Simulation summary

Formula & Symmetry & Method & Shear modulus [GPa] & Young's modulus [GPa] \\
\hline
CdLuCsTe₃ & Cmcm, #63 & r2SCAN+rVV10 & 15 & 38 \\
cadmium selenite & Pnma, #62 & r2SCAN+rVV10 & 34 & 89 \\
Sr₈As₅Cl & I4̄, #82 & r2SCAN+rVV10 & 24 & 59 \\
La7CuBr12 & R-3 & r2SCAN+rVV10 & 10 & 27 \\
Mn₁₆GeSi₁₅O₄₈ & P1, #1 & r2SCAN+U & 50 & 126 \\
LaBa₃S₄ & P2/c, #13 & r2SCAN+rVV10 & 31 & 77 \\
pyrochlore Mo₂Gd₂O₇ & - & r2SCAN meta-GGA & 86 & 225 \\
AlCu₁₁Y & C2/m, #12 & r2SCAN meta-GGA & 50 & 134 \\